Within r2SCAN, orthorhombic CaAl in Pbcm, no. 57 is found to have a small-sphere absorption in water over the 400–700 nm range of 22 μm²/μm³ and a small-sphere absorption in water over the 700–1350 nm range of 5.1 μm²/μm³.